DFT results

YWN3 (C2/c, #15) (pressurized to 7.5 GPa) was studied in HSE06 hybrid DFT, where its theoretical band gap equals 3.45 eV.
Sr3Ta2TiO9 (P-3m1, #164) was studied in HSE06 hybrid DFT, where its bulk modulus equals 191 GPa.